Computed values

orthorhombic Al1 Ca3 Zn3 (space group Cmcm, No. 63) by DFT (r2SCAN) -> dNN(Zn–Zn) 2.60 Å, NN Zn–Al separation 2.62 Å, NN Ca–Zn separation 3.08 Å
orthorhombic Ir2 Mo1 Si3 (space group Pmc2_1, No. 26) by DFT (r2SCAN) -> NN Ir–Si separation 2.36 Å, NN Mo–Si separation 2.50 Å
TlIrCl6 (space group R-3m) by r2SCAN+rVV10 -> NN Ir–Cl separation 2.33 Å, NN Tl–Cl separation 2.69 Å
monoclinic As4 Ni1 Pd3 Ti3 (space group Pm, No. 6) by DFT (r2SCAN) -> NN Ni–As separation 2.36 Å, NN Pd–As separation 2.42 Å, NN Ti–As separation 2.54 Å
monoclinic Co1 Ir4 Rh3 (space group C2/m, No. 12) by DFT (r2SCAN) -> NN Co–Ir separation 2.64 Å, NN Rh–Ir separation 2.66 Å, dNN(Rh–Rh) 2.69 Å
monoclinic F7 La1 Sn1 (space group P2_1/c, No. 14) by DFT (r2SCAN) -> NN Sn–F separation 1.97 Å, NN La–F separation 2.32 Å
monoclinic Cl6 In2 Tl1 Y1 (space group P2_1/c, No. 14) by r2SCAN+rVV10 -> NN Y–Cl separation 2.63 Å, NN In–Cl separation 3.00 Å, NN Tl–Cl separation 3.13 Å
YPd5P (space group P4/mmm) by DFT (r2SCAN) -> NN Pd–P separation 2.45 Å, NN Y–Pd separation 2.84 Å
monoclinic C4H6O2N2 (space group Pc, No. 7) by r2SCAN+rVV10 -> NN H–O separation 1.00 Å, NN H–N separation 1.02 Å, NN C–H separation 1.09 Å, NN C–N separation 1.15 Å, NN C–O separation 1.24 Å
tetragonal O4 Sr5 (space group I4/m, No. 87) by DFT (r2SCAN) -> NN Sr–O separation 2.53 Å
tetragonal Ag12 In1 Zn3 (space group P4/mmm, No. 123) by DFT (r2SCAN) -> dNN(Ag–Ag) 2.84 Å, NN Ag–Zn separation 2.84 Å, NN Ag–In separation 2.90 Å
trigonal Ac3 Be2 Cr1 O8 (space group P-3m1, No. 164) by r2SCAN+U -> NN Be–O separation 1.55 Å, NN Cr–O separation 2.00 Å, NN Ac–O separation 2.31 Å
orthorhombic Br4 H1 Tl3 (space group Pmn2_1, No. 31) by r2SCAN+rVV10 -> NN H–Br separation 1.70 Å, NN Tl–Br separation 2.96 Å
tetragonal Ge1 Ir2 Zn1 (space group P4/mmm, No. 123) by DFT (r2SCAN) -> NN Ir–Ge separation 2.62 Å, NN Ir–Zn separation 2.62 Å
orthorhombic B3 Co1 Mn1 (space group Cmcm, No. 63) by DFT (r2SCAN) -> dNN(B–B) 1.73 Å, NN Co–B separation 2.03 Å, NN Mn–B separation 2.27 Å
Ti6In2Ge (space group P-62m) by DFT (r2SCAN) -> NN Ti–Ge separation 2.56 Å, NN Ti–In separation 2.85 Å
monoclinic Br2 Cl2 K6 S1 (space group C2/m, No. 12) by r2SCAN+rVV10 -> NN K–S separation 2.97 Å, NN K–Cl separation 3.08 Å, NN K–Br separation 3.29 Å
brown phase BaNd2CuO5 by r2SCAN+U -> NN Cu–O separation 1.93 Å, NN Nd–O separation 2.34 Å, NN Ba–O separation 2.92 Å
monoclinic Cu2 Pd8 Si1 (space group C2/m, No. 12) by DFT (r2SCAN) -> NN Pd–Si separation 2.31 Å, NN Pd–Cu separation 2.55 Å
monoclinic magnesium dodecahydro-closo-dodecaborate (MgB12H12) (space group Cc, No. 9) by r2SCAN+rVV10 -> NN B–H separation 1.19 Å, NN Mg–H separation 2.07 Å
orthorhombic Al1 Ga4 La1 (space group Cmcm, No. 63) by DFT (r2SCAN) -> dNN(Ga–Ga) 2.54 Å, NN Ga–Al separation 2.59 Å, NN La–Ga separation 3.03 Å
rhombohedral Ce3 O6 V1 (space group R-3, No. 148) by r2SCAN+U -> NN V–O separation 2.10 Å, NN Ce–O separation 2.32 Å
triclinic C24H10F10Hg (space group P-1, No. 2) by r2SCAN+rVV10 -> NN C–H separation 1.08 Å, NN C–F separation 1.33 Å, dNN(C–C) 1.38 Å, NN Hg–C separation 2.06 Å
FrAtCl4 (space group C2/c) by r2SCAN+rVV10 -> NN At–Cl separation 2.58 Å, NN Fr–Cl separation 3.55 Å